Simulation summary

crystal; case; functional; closest bismuth–oxygen distance, charge state +1 [angstrom]; magnitude of the Bi displacement from its lattice site for defect charge +1 [angstrom]; closest bismuth–oxygen distance, charge state -1 [angstrom]; magnitude of the Bi displacement from its lattice site for defect charge -1 [angstrom]
rutile TiO2; Bi at the Ti position; r2SCAN; 2.06; 0.00; 2.19; 0.00